{"compound": "clean (0001)-oriented α-Al2O3 surface", "system": "surface Al atom (bonded to 3 O, and to N of the adsorbate; 0.4 Å above the adsorbate-free surface's top heavy atom) beside intact adsorbed SiMe3(NMe2), coverage 0.73 × 10¹⁴ cm⁻²", "method": "r2SCAN ΔSCF on r2SCAN+rVV10 geometries", "remark": "its lab check passed, but had no case like this; its calibration, in a metal, may not carry over", "core-level Al 2p3/2 binding energy (from the vacuum level of the adsorbate-free surface, calibrated to one measured line) [eV]": 78.14}